## gaseous AlMe2(acac), name: (acetylacetonato)dimethylaluminium
G0W0@ωB97X-D3(BJ)//ωB97X-D3(BJ) results
remark: not checked against measurements
vertical ionization energy from occupied level 20 (counted from the HOMO, degenerate levels as one): 21.2 eV
vertical ionization energy from occupied level 21 (counted from the HOMO, degenerate levels as one): 23.2 eV
vertical ionization energy from occupied level 22 (counted from the HOMO, degenerate levels as one): 24.5 eV
vertical ionization energy from occupied level 23 (counted from the HOMO, degenerate levels as one): 25.3 eV
vertical ionization energy from occupied level 24 (counted from the HOMO, degenerate levels as one): 32.3 eV